Computed values

a silicon vacancy close to the interface between a SiO2 overlayer and 4H-SiC(1-100) (3.7 Å into the 4H-SiC from interface 1, at a site bonded to 4 C) was studied in HISS (remark: one site in one model; the same calculation in HSE06 missed its lab check), where its transition level above valence band of 4H-SiC (-1/-2) equals 2.74 eV and its transition level above valence band of 4H-SiC (-2/-3) equals 3.27 eV.